| Formula | Case | Theory | Remark | Dopant-induced shift ΔE of the lowest-lying sublevel of the minority-spin valence-band edge [eV] | VBM spectral weight in the lowest of its split levels (minority spin) [%] | Change in energy with doping of the next-to-lowest level split from the top of the valence band, for minority spin [eV] | Spectral weight of the next-to-lowest minority-spin level formed by the splitting of the top of the valence band [%] |
|---|---|---|---|---|---|---|---|
| cadmium-doped P6₃mc GaN with 2.08% substitution on the gallium sublattice (9.2×10²⁰ dopant atoms/cm³) | periodic charge-neutral doping, pristine r2SCAN lattice constants, SOC not included | r2SCAN | not checked against measurements | -0.269 | 22 | 0.149 | 74 |